Simulation summary

gaseous tBu, name: tert-butyl radical; r2SCAN-D4//ωB97X-D3(BJ); adiabatic ionization energy (AIE) 6.78 eV
gaseous CHF2, name: difluoromethyl radical; PBE0-D3(BJ)//ωB97X-D3(BJ); adiabatic ionization energy (AIE) 8.78 eV
gaseous AlMe2(NH2), name: amidodimethylaluminium; r2SCAN-D4//ωB97X-D3(BJ) (remark: not checked against measurements); adiabatic ionization energy (AIE) 8.68 eV
gaseous AlMe2(NEtMe), name: (ethylmethylamido)dimethylaluminium; ωB97M-V//ωB97X-D3(BJ) (remark: not checked against measurements); adiabatic ionization energy (AIE) 7.59 eV
gaseous GeO, name: germanium monoxide; PBE0-D3(BJ)//ωB97X-D3(BJ) (remark: not checked against measurements); adiabatic ionization energy (AIE) 10.70 eV; vertical EA 0.27 eV; electron affinity (adiabatic) 0.35 eV; VDE of the anion 0.41 eV
gaseous AsCl2(NEt2), name: dichloro(diethylamino)arsine; ωB97M-V//ωB97X-D3(BJ) (remark: not checked against measurements; the ion is at best metastable); adiabatic ionization energy (AIE) 8.22 eV
gaseous ReI5, name: rhenium pentaiodide; PBE0-D3(BJ)//ωB97X-D3(BJ) (remark: not checked against measurements; a ground state's spin is unsure); adiabatic ionisation energy to the rearranged cation 8.13 eV
gaseous Zr(NH2)2, name: diamidozirconium; r2SCAN-D4//ωB97X-D3(BJ) (remark: not checked against measurements; a ground state's spin is unsure); adiabatic ionization energy (AIE) 5.92 eV; vertical EA 0.33 eV; electron affinity (adiabatic) 0.40 eV
gaseous NHCl2, name: dichloroamine; CCSD(T)//ωB97X-D3(BJ) (remark: not checked against measurements); adiabatic ionization energy (AIE) 9.61 eV; adiabatic electron affinity (optimised anion fragmented but still loosely held together) 2.28 eV; vertical detachment energy of the anion (weakly bound fragments) 4.31 eV
gaseous CoH2Cl, name: chlorodihydridocobalt; PBE0-D3(BJ)//ωB97X-D3(BJ) (remark: not checked against measurements; a ground state's spin is unsure; a species has a lower, rearranged form); adiabatic ionisation energy to the rearranged cation 6.68 eV; vertical EA 1.79 eV; electron affinity (adiabatic) 3.53 eV
gaseous P(CF3)3, name: tris(trifluoromethyl)phosphine; B2GP-PLYP-D3(BJ)//ωB97X-D3(BJ) (remark: not checked against measurements); adiabatic ionization energy (AIE) 10.68 eV; electron affinity (adiabatic) 0.68 eV; VDE of the anion 2.91 eV
gaseous Fe(CO), name: carbonyliron; PBE0-D3(BJ)//ωB97X-D3(BJ) (remark: a ground state's spin is unsure; the neutral has a lower form); adiabatic ionization energy (AIE) 6.71 eV
gaseous GeFI3, name: fluorotriiodogermane; ωB97M-V//ωB97X-D3(BJ) (remark: not checked against measurements); adiabatic ionization energy (AIE) 9.53 eV; electron affinity (adiabatic) 2.54 eV
gaseous IrF3Cl, name: chlorotrifluoroiridium; PBE0-D3(BJ)//ωB97X-D3(BJ) (remark: not checked against measurements; a ground state's spin is unsure); adiabatic ionization energy (AIE) 11.41 eV
gaseous Ru(OH)2, name: dihydroxoruthenium; B2GP-PLYP-D3(BJ)//ωB97X-D3(BJ) (remark: not checked against measurements; a ground state's spin is unsure); adiabatic ionization energy (AIE) 8.63 eV
gaseous NiMe2, name: dimethylnickel; ωB97M-V//ωB97X-D3(BJ) (remark: not checked against measurements; a ground state's spin is unsure); adiabatic ionization energy (AIE) 7.70 eV; electron affinity (adiabatic) 1.61 eV
gaseous FeOBr, name: bromooxoiron; CCSD(T)//ωB97X-D3(BJ) (remark: not checked against measurements; spin-contaminated); adiabatic ionization energy (AIE) 10.13 eV
gaseous HfO, name: hafnium monoxide; CCSD(T)//ωB97X-D3(BJ); adiabatic ionization energy (AIE) 7.86 eV
gaseous SI2, name: sulfur diiodide; r2SCAN-D4//ωB97X-D3(BJ); adiabatic ionization energy (AIE) 8.42 eV
gaseous HCl, name: hydrogen chloride; B2GP-PLYP-D3(BJ)//ωB97X-D3(BJ) (remark: not checked against measurements); adiabatic ionization energy (AIE) 12.58 eV
gaseous Mo(CNMe), name: (methyl isocyanide)molybdenum; ωB97M-V//ωB97X-D3(BJ) (remark: not checked against measurements; a ground state's spin is unsure); adiabatic ionization energy (AIE) 5.11 eV
gaseous Re(OH)3, name: trihydroxorhenium; CCSD(T)//ωB97X-D3(BJ) (remark: not checked against measurements; a ground state's spin is unsure); adiabatic ionization energy (AIE) 7.59 eV
gaseous Al(NEt2)3, name: tris(diethylamido)aluminium; PBE0-D3(BJ)//ωB97X-D3(BJ) (remark: not checked against measurements); adiabatic ionization energy (AIE) 6.93 eV
gaseous i-C3F7CN, name: heptafluoroisobutyronitrile; ωB97M-V//ωB97X-D3(BJ) (remark: not checked against measurements; DFT may falsely share the charge between the ion's pieces); adiabatic ionization energy (the cation is much stretched) 12.34 eV